1. CuAgIn4 (I4/mcm): DFT-r2SCAN EFG V_zz (Cu) -1.14 ×10²¹ V/m², η of the EFG at Cu 0.00, Cu NQCC (absolute value) 6.07 MHz, maximum copper nuclear quadrupole resonance (NQR) frequency 3.04 MHz, EFG V_zz (Ag) -4.22 ×10²¹ V/m², η of the EFG at Ag 0.00
2. cesium hexachloroprotactinate(IV) (P3̄m1, no. 164): r²SCAN+rVV10 EFG V_zz (Cs) -1.31 ×10²¹ V/m², η of the EFG at Cs 0.00, Cs NQCC (absolute value) 0.109 MHz, maximum cesium nuclear quadrupole resonance (NQR) frequency 0.023 MHz, EFG V_zz (Cl) 2.67 ×10²¹ V/m², η of the EFG at Cl 0.55
3. NiRu₂ (Cmcm, no. 63): DFT-r2SCAN EFG V_zz (Ni) -1.23 ×10²¹ V/m², η of the EFG at Ni 0.38, Ni NQCC (absolute value) 4.83 MHz, maximum nickel nuclear quadrupole resonance (NQR) frequency 2.47 MHz, EFG V_zz (Ru) 1.98 ×10²¹ V/m², η of the EFG at Ru 0.18
4. C₁₇H₁₅NO₂ (P1̄, no. 2): r²SCAN+rVV10 EFG V_zz (N) -7.59 ×10²¹ V/m², η of the EFG at N 0.13, N NQCC (absolute value) 3.75 MHz, maximum nitrogen nuclear quadrupole resonance (NQR) frequency 2.93 MHz